Formula  System  Theory  Remark  Result
O_i near the a-HfO₂/a-In₃GaZn₂O₈ interface  in amorphous In₃GaZn₂O₈, 4.3 Å from interface 2, coordinated by 2 In and 2 Zn in charge state +2 and by 3 In and 1 Zn in charge state -2  DFT (r2SCAN)  one site in one model; the glass itself may hold the carrier; includes a wider rearrangement of the stack; the defect moves or rebonds away from this site; not converged with the cell's size; the same calculation in HSE06 missed its lab check  (+1/-2) charge transition level above the a-In₃GaZn₂O₈ VBM 0.43 eV
N substituting for O near the a-Al₂O₃/a-In₃GaZn₂O₈ interface  0.1 Å from interface 1 in a-In₃GaZn₂O₈, coordinated by 1 Al, 1 Ga and 1 In  hybrid DFT (HSE06)  one site in one model; a metastable level; the glass itself may hold the carrier; not converged with the cell's size; this method missed its lab check  (+1/0) charge transition level above the a-In₃GaZn₂O₈ VBM 1.54 eV; E_CBM(a-In₃GaZn₂O₈) − ε(+1/0) 0.72 eV; (+1/0) charge transition level above the a-Al₂O₃ VBM 1.37 eV; E_CBM(a-Al₂O₃) − ε(+1/0) 4.07 eV